Calculated properties

Q: What does r2SCAN, static, by perturbation theory give for Sr$_{3}$As$_{4}$ [Fdd2]?
A: The zero-frequency NLO coefficient d for co-polarized fields, maximized over direction is 43.15 pm/V and the zero-frequency second-order non-linear optical coefficient d of the powder is 31.18 pm/V.

Task: estimate the r2SCAN, static, by perturbation theory result for NaAlO2 [Pna21].
Answer: zero-frequency NLO coefficient d for co-polarized fields, maximized over direction 0.544 pm/V and zero-frequency second-order non-linear optical coefficient d of the powder 0.25 pm/V

Task: estimate the r2SCAN, static, by perturbation theory result for SrCaAl$_{2}$Si$_{2}$N$_{6}$ [P1].
Answer: zero-frequency NLO coefficient d for co-polarized fields, maximized over direction 3.54 pm/V and zero-frequency second-order non-linear optical coefficient d of the powder 1.81 pm/V